Simulation summary

C10H9N3 in P-1, #2 by optB88-vdW (remark: doubtful) -> mh* (harmonic average over directions) 4.795 m0
LiCuAlGaSe4 in Ama2, #40 by PBEsol+D3(BJ) -> mh* (harmonic average over directions) 0.268 m0